Compound & Symmetry & System & Theory & Remark & Substitution energy [eV] \\
\hline
Sr$_2$Pt$_6$BSb & R$\bar{3}$m & Al$_{B}$, 1 in 4 & SevenNet-l3i5 (machine-learned potential) & - & -1.0 \\
BaNb$_4$O$_6$ & P4/mmm & Ca$_{Ba}$, 1 in 4 & PBEsol & - & 1.0 \\
In4N2AsSb & Pmm2 & S substituting for As, 1 in 4 & r2SCAN & - & -1.1 \\
hafnium triselenide & P2$_1$/m & Au$_{Se}$ (site 1 of 3), 1 in 24 & rVV10 & - & 0.8 \\
IrPtNi$_4$Al$_6$ & P1 & Hg$_{Al}$ (site 4 of 6), 1 in 18 & rMS-RPBEl & doubtful: it includes the strain energy of another functional's geometry & 2.4 \\
CdIn$_2$SnO$_6$ & R3 & Si$_{In}$ (site 1 of 2), 1 in 6 & PET-MAD-S 1.6 (machine-learned potential) & - & -1.2 \\
LaY2Ni9 & C2/m & Pd substituting for Ni (site 3 of 3), 1 in 27 & r2SCAN & - & -0.6 \\
Pb8Se5Te3 & C2/m & Sb substituting for Te (site 1 of 2), 1 in 9 & r2SCAN & - & 1.7 \\
GaAlPAs & Pmm2 & Zn substituting for Al, 1 in 8 & PBEsol & doubtful & 1.1 \\
LaIrNi$_2$ & R3m & Mn$_{Ir}$, 1 in 8 & SOGGA & doubtful: it includes the strain energy of another functional's geometry & 1.0 \\
In$_5$N$_2$As$_3$ & Cm & Si$_{N}$, 1 in 6 & PBEsol & - & 0.6 \\
scheelite-type barium tungsten oxide & - & Rb$_{Ba}$, 1 in 4 & HSE06 & doubtful: it includes the strain energy of another functional's geometry & 6.5 \\
HfNi$_2$Si$_2$ & I4/mmm & Mo$_{Ni}$, 1 in 10 & PBEsol & - & 2.0 \\
LaRh$_6$Ge$_3$As & P$\bar{6}$m2 & Zn$_{Ge}$, 1 in 9 & rev-vdW-DF2 & doubtful: it includes the strain energy of another functional's geometry & 0.8 \\
Zr3Au2In & P4/mmm & Ti substituting for Zr (next to 4 Au, 4 In and 4 Zr), 1 in 12 & HSE06 & - & 0.5 \\
SmBi2O4Cl & P4/mmm & S substituting for Cl, 1 in 4 & PBEsol & - & 2.0 \\